Calculated properties

Formula, Symmetry, System, Method, Remark, Result
bare β-Si3N4(0001), -, "band of the C-H stretch of CH2 bonded to C and N (the 3rd highest in wavenumber of 3 such; one mode per cell) at the reacting site after the step Hf(NEtMe)4 → Hf(NEtMe)3* + NEtMe*, 1.5 nm² cell", rev-vdW-DF2, such values missed their lab check in r2SCAN+rVV10; the product may have lower forms, harmonic vibrational wavenumber ν̃ 2748 cm^-1
reaction Rh(MeCp)(chd)* → Rh(cyclo[CH2CHCHCHCHCH])(MeCp)* + H* on Rh(211), -, "chd: 1,3-cyclohexadiene", optB88-vdW//rev-vdW-DF2, this method puts whole depositions too far uphill; a bond is so stretched that an adsorbate may be little more than its pieces, ΔE_rxn (species adsorbed separately) -2.05 eV
low-density amorphous InGaZnO₄ (5.24 g/cm³), -, "O atom (bonded to 2 In and 2 Zn at 1.88 to 2.27 Å), pristine, quenched model 5", r2SCAN with semicore states, such values missed their lab check; a learned potential made the glass, ¹⁷O quadrupolar coupling constant C_Q -0.72 MHz
"layer-ordered wurtzite AlN with In on 25% of cation sites, all in every second (0001) cation layer", -, "Al₃₆In₁₂N₄₈ supercell, zero stress", r2SCAN+rVV10, this method missed its lab check, thickness coupling coefficient kt² 4.3 %
OH-terminated amorphous Al₂O₃ (7.2 OH nm⁻²), -, "Mo(CO)6 adsorbed on a full inhibitor layer of ethanethiol (bound by EtSH + OH* → C2H5S* + H2O; 4.5 per nm²), surface cell area 1.11 nm²", optB88-vdW//r2SCAN+rVV10, not checked against measurements; one patch of a glass that a learned potential made; the slab has a lower form, "adsorption energy for molecular (undissociated) adsorption, negative if favorable -0.60 eV"
NiAl, Pm-3m, "Li migration by the vacancy mechanism, on Ni's site, paired with a vacancy of Ni, rich limits set by the pure elements or spontaneous vacancies, ignoring other compounds", optB86b-vdW on r2SCAN geometries, the same calculation in r2SCAN missed its lab check; an upper bound; diffusion in real samples may be far faster, "activation energy of diffusion with equilibrium vacancies, Ni-rich 3.56 eV; activation energy of diffusion with equilibrium vacancies, Al-rich 2.50 eV"
clean molybdenum (110) surface, -, "ordered monolayer of the thiol C12H26S (R-SH → RS* + ½ H2, R = dodecyl)", BEEF-vdW on rev-vdW-DF2 geometries, "not checked against measurements; a small difference, which magnifies errors", differential reaction energy per molecule from 3.58 to 4.09 molecules/nm² (negative = favorable) -2.2 eV; differential reaction energy per molecule from 4.09 to 4.77 molecules/nm² (negative = favorable) -2.7 eV
near-interface regular Ge-Ge bond in GeO₂ on Ge(001), -, "1.1 Å into the Ge from interface 1, total charge 0, reaction: Ge-Ge + HF → Ge-F + H-Ge", r2SCAN+rVV10 + transition-state theory with a kT/h prefactor, "one path at one site in one model; more than one step, with one saddle converged; not checked against measurements", log10(k_f/s⁻¹) with zero-point energy correction at 125 °C -16.4; log10(k_f/s⁻¹) with zero-point energy correction at 400 °C -4.2; zero-point-corrected log10 of the reverse reaction rate in s⁻¹ at 125 °C -1.5; zero-point-corrected log10 of the reverse reaction rate in s⁻¹ at 400 °C 4.6
fifth intermediate in the aqueous cleavage of the Si-N bond of Si(NH2)3-NHSi(OH)3 (a cluster model of silicon nitride) by acid hydrolysis with H3O⁺, -, "3 further explicit waters, etchant at 1 mol/L, associative path; at this point: adduct", ωB97M-V/SMD//B3LYP-D4, -, Wiberg bond index of the Si–N bond to the leaving group 0.41; q_IAO(central Si) 1.74 e; IAO-derived partial atomic charge on the N being displaced -0.96 e; Wiberg bond index of the newly formed Si–O bond 0.70
Ru, P63/mmc, dissolved W, RPBE on r2SCAN geometries, the same calculation in r2SCAN missed its lab check on differences between solutes, "activation energy for vacancy-mediated diffusion at equilibrium, referenced to the most stable site 4.78 eV"
orthorhombic nickel monosilicide, Pnma, "isolated 1.17 nm thick (010) slab, slab of 7 atomic layers, ordered N adlayer (3.5 atoms/nm²) on the top surface", PBEsol on rescaled r2SCAN geometries, this method missed its lab check on elements' work functions, average work function of the top and bottom surfaces 4.76 eV
non-crystalline In–Ga–Zn oxide with [In]:[Ga]:[Zn] = 2:1:2, -, "In atom (neighbours O at 2.07, 2.08, 2.14, 2.17 and 2.23 Å; nearest metal In at 3.26 Å), pristine, quenched model 2", LAK ΔSCF on r2SCAN geometries, not checked against measurements; a learned potential made the glass, In 3d core-level binding energy shift relative to the In average in the defect-free film -0.03 eV
Gd-substituted wurtzite GaN (50% cation-site substitution), -, "0 GPa, Ga₂₄Gd₂₄N₄₈ quasirandom supercell, single configuration, one polar domain", r2SCAN+rVV10, "this method missed its lab check; uncertain, as one strain is very soft", piezoelectric strain coefficient d33 36.4 pm/V; piezoelectric strain coefficient d31 -17.6 pm/V; piezoelectric strain coefficient d15 -2.2 pm/V
H_O (one H on an O site) in amorphous In-Sn-Zn oxide with In:Sn:Zn = 3:1:2, -, site-averaged value, DD-PBE0, "a learned potential made the glass; not checked against measurements; leaves out levels buried in the valence band, so may be too shallow; some of its traps are shallow in r2SCAN, and may ionise in a larger cell", "occupied Kohn-Sham defect level with respect to the conduction band edge, charge -1 -1.12 eV"
rutile TiO2, P42/mnm, "Ag on Ti's site, net spin 0 μB at charge -1 and 1 μB at charge -2, in a metastable form at charge -2", HSE06 + one-dimensional multiphonon theory, "the spin is unsure; a lower electronic state was found; depends on the cell's size; depends on where the coupling is taken; such values missed their lab check badly, and real capture can be far faster", "electron-capture cross section of the -1 charge state at room temperature, direct multiphonon process 6.7e-19 cm²; electron-capture cross section of the -1 charge state at 150 K, direct multiphonon process 2.6e-19 cm²; electron-capture cross section of the -1 charge state at 450 K, direct multiphonon process 1.8e-18 cm²; C_n (300 K, direct multiphonon capture, defect charge q = -1 before capture) 8.3e-12 cm³/s; apparent activation energy for thermally activated electron capture, from σ_n(T) near 300 K, capture at charge -1 0.06 eV"
"N,N'-diisopropylacetamidine adsorbed on α-cristobalite SiO2(101) with 4.9 single silanols per nm²", -, "molecular adsorption, coverage 0.61 nm⁻²", r2SCAN+rVV10, -, "substrate deformation energy E_def,sub 0.35 eV; E(adsorbate in adsorbed geometry) − E(relaxed free adsorbate) 0.09 eV; interaction term of the adsorption energy, with adsorbate and surface in their deformed geometries -1.67 eV; non-local dispersion part of the adsorption energy -0.45 eV"
non-crystalline In–Ga–Zn oxide with [In]:[Ga]:[Zn] = 2:1:1, -, "O atom (bonded to 1 In and 3 Zn at 2.01 to 2.13 Å), pristine, quenched model 1", HSE06 on r2SCAN geometries, such values missed their lab check; a learned potential made the glass, ¹⁷O quadrupolar coupling constant C_Q -3.51 MHz
YF3(010), -, "top Y atom (originally bonded to 8 F) carrying 3 acac (the surface has 3 F fewer), 1.66 nm² cell", r2SCAN+rVV10, a state may be metastable, Bader partial charge on the yttrium atom 2.43 e; net Bader charge of all ligands -2.27 e; outward displacement Δz of the yttrium atom 0.20 Å; shortest yttrium–surface bond length 2.29 Å; residual coordination number of the Y atom to the surface 6
gaseous c-C5F8, -, name: octafluorocyclopentene, binary-encounter-Bethe (BEB) theory on Hartree-Fock orbitals with an ωB97M-V threshold, not checked against measurements, total cross section for ionization by electron impact at 100 eV 13.4 Å²; total cross section for ionization by electron impact at 200 eV 12.6 Å²; total cross section for ionization by electron impact at 500 eV 8.53 Å²; total cross section for ionization by electron impact at 1000 eV 5.49 Å²
cubic boron arsenide, -, "Zn substitutional on B, in the q = -1 charge state", r2SCAN meta-GGA, "such values missed their lab check, which had only other elements", "mean initial-state B 1s binding energy shift of 11 atoms at 3.4 Å from the defect centre, relative to the pristine crystal -0.43 eV"
Al segregant at the N-terminated Mo(110)/TiN(111) coincidence interface, -, "one impurity atom per 0.98 nm², near-coincidence match of 14:13 surface cells, in-plane rotation 0.8°, misfit accommodated by straining TiN 0.2% and -2.7%", RPBE, "not checked against measurements; an idealized interface, with no sites tried inside the TiN", "minimum segregation energy over all sites, relative to a substitutional site in bulk Mo (negative if bound) -0.11 eV"
L21 LuCu₂In, -, r2SCAN lattice parameters and atomic positions, r2SCAN meta-GGA, -, ρ₀λ figure of merit in the constant-mean-free-path approximation 13.7 ×10⁻¹⁶ Ω m²
"Bi-substituted 4H-SiC (P63mc, 2.08% of C atoms replaced, dopant density 1.0×10²¹ cm⁻³)", -, "periodically repeated neutral dopants, h site coordinated by 4 Si, r2SCAN lattice constants of the pristine host, site symmetry 3m, no SOC", r2SCAN meta-GGA, "the same calculation in HSE06 missed its lab check; another form is close in energy, and other methods may prefer it", "optical effective mass along the c axis (undoped host, rigid bands, same electron concentration) 0.613 m_e; m*_opt ⊥ c (undoped host, rigid bands, same n) 0.374 m_e"
gas-phase reaction SiH3(OMe) → SiH4 + HCHO, -, -, CCSD(T)//PBE0-D3(BJ), not checked against measurements, "ΔH^‡(298 K), single step 315.6 kJ mol⁻¹"